First-principles data

Within LDA on r²SCAN+rVV10 geometries, a parallel-plate capacitor of wurtzite-type Al0.67Sc0.33N(0001) with both Mo(110) plates grounded (8 cation planes thick, ordered alloy with zigzag chains of the rarer cation, bcc Mo strained to fit the film, abrupt single-domain model, with Pt in place of the metal of the electrode's first plane at its top interface) (remark: not checked against measurements; an electrode reconstructed; such voltages were far off in lab checks, mostly with the wrong sign) is found to have a built-in bias Vbi (TE minus BE electron barrier, D = 0) of 0.51 V.
The removal of one surface atom as ZrBr(g) on initially unpassivated ZrN(100) with bromine adsorbed to an areal density of 1.2 atoms/nm² (lateral cell area of 0.84 nm²) was studied in r²SCAN+rVV10 (remark: not checked against measurements; an upper bound), where its removal energy of the most easily removed site found, with surface species providing any ligands equals 8.78 eV.
the gas-phase conversion of SiCl2(CH3)2 to SiCl3CH3 via protonolysis by HCl with release of CH4 was studied in transition-state theory with Eckart tunneling on ωB97M-V//ωB97X-D3(BJ) (remark: this method missed its lab check on rates), where its log₁₀ reaction probability per collision (100 °C, high-pressure limit) equals -30.3, its log₁₀ reaction probability per collision (200 °C, high-pressure limit) equals -24.8, its log₁₀ reaction probability per collision (300 °C, high-pressure limit) equals -21.2 and its log₁₀ reaction probability per collision (400 °C, high-pressure limit) equals -18.6.
Within harmonic transition-state theory on RPBE//rev-vdW-DF2, the reaction CH3CHCHC(CH3)O* → CH3CCHC(CH3)O* + H* on Al-terminated NiAl(100) is found to have a lg(k_fwd/s⁻¹) at 200 °C of 3.0, a lg(k_fwd/s⁻¹) at 300 °C of 4.9, a lg(k_fwd/s⁻¹) at 400 °C of 6.2, a log₁₀(k_−1/s⁻¹), reverse step, per site with θ = 1 for each reacting adsorbate, T = 300 °C of 4.2 and a log10 of the reaction probability per incident gas molecule at 300 °C of 0.0.
Within DD-RSH-CAM, a silicon atom occupying a sulfur lattice site (Si(S)) in Zn4SeS3 (P-43m) (atomically ordered alloy) is found to have a ZPL for capture of a valence-band hole (initial charge state -1) of 2.22 eV, a reorganisation energy λ for hole capture by a centre of charge -1 of 0.50 eV, a mean phonon energy ħω for hole capture at q = -1 of 23 meV, a lower-bound estimate of the Huang–Rhys parameter S for hole trapping in charge state -1 of 21.3, a classical nonradiative hole-trapping barrier (defect charge -1 before capture) of 1.51 eV and a photoluminescence peak energy for radiative recombination of a valence-band hole with the defect in charge state -1 of 1.73 eV.
An In atom (bonded to 6 O; 3.99 Å from the defect) at an O vacancy (charge 0; the missing O was bonded to 1 Ga and 3 Zn; nearest metals Ga at 1.6 Å, Zn at 1.7 Å, Zn at 1.9 Å, Zn at 2.4 Å and Zn at 3.4 Å) in amorphous phase of In-Ga-Zn-O with 2:1:3 cation stoichiometry was studied in DFT-r2SCAN (remark: such values missed their lab check, which had only other elements; a learned potential made the glass), where its ¹¹⁵In quadrupolar coupling constant C_Q equals 207 MHz and its η (EFG) equals 0.14.
a (10-10)-cut slab of B4 (wurtzite, P63mc) GaN with 6 cationic layers and vacuum on both sides (2x1 cell, bare film, In-doped at 1 Ga sites, cell area 33 Å², dopants in the 2nd cation layer) was studied in r²SCAN+rVV10 (remark: not checked against measurements), where its solution energy (taking up wurtzite InN and giving off wurtzite GaN) equals 0.267 eV per In and its change in E_vac(dopant side) − E_vac(far side) due to doping equals -0.18 eV.
A surface N atom (bonded to 3 H and Hf; donating an H bond to O; 0.9 Å above the adsorbate-free surface's top heavy atom) beside reacted HCOOH (split into CHO2 (on Hf) and H (on N)) on aminated (001) surface of monoclinic HfO2 with 3.8 bridging NH2 and 3.8 bridging OH groups per nm² (coverage = 0.95/nm2) was studied in PBEsol ΔSCF on r²SCAN+rVV10 geometries (remark: its lab check passed, but had no case like this; the surface is metastable, as it has a lower form; other products may be lower), where its N 1s core ionization energy (relative to the vacuum level of the surface with no adsorbate, calibrated using one experimental peak) equals 405.05 eV.